Calculated properties

SCAN run on ZrSi₅C₆ (P3m1) finished: CBM effective mass = 0.34 mₑ
rev-vdW-DF2 run on Sn₇PbO₈ (Cm) finished: CBM effective mass = 0.37 mₑ
r²SCAN run on Sn₂GeSiO₈ (I4̄) finished: CBM effective mass = 0.24 mₑ
mBJ run on GeSi₂O₆ (C222) finished: CBM effective mass = 0.63 mₑ
GGA-PBE run on Pb2BiNbO6 (Amm2), -1% biaxial strain in the (010) plane (remark: doubtful) finished: CBM effective mass = 0.78 mₑ
GGA-PBE run on HfZr₂O₆ (C2) finished: CBM effective mass = 0.63 mₑ
PBE+D3(BJ) run on 2H-WSe₂ (P6₃/mmc), -0.5% biaxial strain in the (0001) plane finished: CBM effective mass = 0.43 mₑ
LDA run on PbSnO₂ (Cmc2₁), at 4.5 GPa finished: CBM effective mass = 0.19 mₑ
GGA-PBEsol run on ordered Ge₀.₂₅Si₀.₇₅O₂ (Immm), -1.5% biaxial strain in the (010) plane finished: CBM effective mass = 0.45 mₑ
LDA run on PbSiN₂ (P3m1), -1% biaxial strain in the (0001) plane (remark: doubtful) finished: CBM effective mass = 0.58 mₑ
PW91 run on SiO₂ (C2/c), -0.8% uniaxial strain along [001] finished: CBM effective mass = 0.55 mₑ [measured: SiO2 (amorphous): electron mass 0.5 m_e (film, tunnelling effective mass, thermally grown thin oxide, Fowler-Nordheim tunnelling)]
GGA-PBE run on YGa₂AlN₄ (Pm) finished: CBM effective mass = 0.19 mₑ
GLLB-SC run on SrZrO₃ (Cm), on the lattice of CaZrO3 finished: CBM effective mass = 1.46 mₑ
PW91 run on Ti₂Pt₂GeSi (R3m), -1% biaxial strain in the (11-20) plane (remark: doubtful) finished: CBM effective mass = 0.53 mₑ
SCAN run on Cs₂PtC₂ (P3̄m1), +1.5% uniaxial strain along [0001] finished: CBM effective mass = 0.35 mₑ
GGA-PBE run on ScGaAlN₃ (I4mm), +1.5% uniaxial strain along [110] (remark: doubtful) finished: CBM effective mass = 0.29 mₑ
LDA run on Sn5ZnO6 (Cm) finished: CBM effective mass = 0.61 mₑ
GGA-PBEsol run on PbAl2ZrO6 (I-42m) finished: CBM effective mass = 0.93 mₑ
GGA-PBE run on BaCaHf₂O₆ (Fm3̄m) finished: CBM effective mass = 0.49 mₑ
GGA-PBEsol run on matlockite-type BaFI (P4/nmm) finished: CBM effective mass = 0.46 mₑ
GGA-PBEsol run on tetragonal LiH₂N, at 4 GPa finished: CBM effective mass = 0.56 mₑ
PBE+D3(BJ) run on AlB₇N₈ (Pmm2) finished: CBM effective mass = 0.65 mₑ
GFN1-xTB (tight binding) run on SnSi6C7 (R3m) finished: CBM effective mass = 0.77 mₑ
GGA-PBE run on GeO₂ (Cc), +1.5% biaxial strain in the (001) plane finished: CBM effective mass = 0.50 mₑ